Simulation summary

Formula; Space group; Functional; Calculated Eg [eV]
La2SnSe; R-3m; DFT-r2SCAN; 0.0